Simulation summary

Compound	Space group	Case	Method	Result
Ba2Ir2BSn2	C2/m	Ni substituting for Ir, 1 in 8	r2SCAN	average DOS within approximately ±0.4 eV of the Fermi level 0.420 states/eV per atom
Ca2Pt3InGa4 intermetallic	P-4m2	neutral Ca_Ga (site 2 of 3), simulation box of 30 atoms	r2SCAN	average DOS within approximately ±0.4 eV of the Fermi level 0.417 states/eV per atom
PtAu2Zn intermetallic	I-4m2	Mn_Pt, substituted fraction x = 1/8	PBEsol	average DOS within approximately ±0.4 eV of the Fermi level 0.307 states/eV per atom; spin polarization ratio near the Fermi energy -14.64 %; total magnetic moment per cell 4.128 Bohr magnetons; maximum atom-resolved spin moment 3.943 Bohr magnetons
Sr2PdNi3Sn4	P-4m2	neutral Ni-on-Sn antisite (site 3 of 3), 30-atom cell	LDA	average DOS within approximately ±0.4 eV of the Fermi level 0.660 states/eV per atom
La2Rh4ZnGa3	P-4m2	-	PBEsol	average DOS within approximately ±0.4 eV of the Fermi level 0.494 states/eV per atom
C15 TiCr2	-	Nb_Ti, substituted fraction x = 1/8	r2SCAN	average DOS within approximately ±0.4 eV of the Fermi level 0.576 states/eV per atom
TiMo3S7Se	Pm	As_S (site 6 of 7), substituted fraction x = 1/28	r²SCAN+D3(BJ)-ATM	average DOS within approximately ±0.4 eV of the Fermi level 0.290 states/eV per atom
Nb6WZn intermetallic	I4/mmm	-	HSE06	average DOS within approximately ±0.4 eV of the Fermi level 0.838 states/eV per atom
MgSc2In intermetallic	Cmcm	neutral Sc_In, simulation box of 32 atoms	r2SCAN	average DOS within approximately ±0.4 eV of the Fermi level 0.869 states/eV per atom
Ca2Au2AsSb	P3m1	neutral Vac_Sb, simulation box of 24 atoms	WC	average DOS within approximately ±0.4 eV of the Fermi level 0.148 states/eV per atom
In6GaBi intermetallic	P4/mmm	-	LDA	average DOS within approximately ±0.4 eV of the Fermi level 0.447 states/eV per atom
Mn4AuSiC2	P-6m2	-	HSE06	average DOS within approximately ±0.4 eV of the Fermi level 0.269 states/eV per atom; spin polarization ratio near the Fermi energy -4.05 %; maximum atom-resolved spin moment 3.089 Bohr magnetons